HSE06-D3(BJ)//r2SCAN+rVV10 run on β-Si3N4(0001) with 6.0 NH2 and 6.0 NH per nm², etch step (*N)2(*NH)SiCl + HF(g) → (*N)(*NH)SiClF + *NH (HF breaking the Si-N back bond (to *N)), 1.50 nm² cell (remark: r2SCAN+rVV10 missed its lab check on barriers; a higher saddle may lie on the way; the saddle covers only a later part of the step; the saddle covers only part of the step) finished: reverse activation barrier = 0.73 eV
HSE06-D3(BJ)//r2SCAN+rVV10 with a ωB97M-V cluster correction run on OH-terminated α-quartz SiO2(0001) (geminal silanols, 9.7 OH/nm²), etch step (*O)SiF3 + HCl(g) + NH3(g) → *OH + NH3(g) + SiClF3(g) (HCl breaking the last Si-O back bond, with NH3 as the proton's relay; once the site has reacted with 1 HF), simulation box with 1.44 nm² in-plane area (remark: r2SCAN+rVV10 missed its lab check on barriers; a barrierless path may exist; a higher saddle may lie on the way; the saddle covers only a later part of the step; the saddle covers only part of the step) finished: reverse activation energy relative to the adsorbed products = 0.41 eV
RPBE//r2SCAN+rVV10 run on Si(111), with one Cl on each top Si atom, etch step (*Si)2SiCl2 + H(g) → (*Si)SiHCl2 + *Si• (H• breaking the Si-Si back bond; once the site has reacted with 1 Cl2), 1.15 nm² cell (remark: r2SCAN+rVV10 missed its lab check on barriers; an adsorbed atom starts beneath the surface; includes the strain of a crowded layer; its electronic state is in doubt; semilocal DFT tends to lower or remove radicals' barriers; the path was followed in a higher electronic state) finished: reverse activation barrier, Ea,rev = 2.91 eV